Compound & Symmetry & Case & Theory & Ratio of coherences' conductivity κC to total lattice thermal conductivity at 300 K (Boltzmann equation, machine-learned force field) [%] & 4ph share of the total scattering rate of heat-carrying phonons at 300 K (phonon BTE with an ML potential) [%] & Phonon mean free path at 50% cumulative lattice thermal conductivity at 300 K (BTE, machine-learning potential) [nm] & κph(300 K) along a from Boltzmann transport with a machine-learned force field [W/m-K] & MLIP-BTE κl ∥ b at 300 K [W/m-K] & Lattice thermal conductivity along the c axis at 300 K (BTE, MLIP) [W/m-K] \\
\hline
LuYO2S & P3m1, #156 & temperature: 300 & Boltzmann equation in PET-MAD, on a structure that the potential relaxed and DFT didn't & 0.73 & 4.0 & 50.2 & 13.81 & 13.81 & 9.23 \\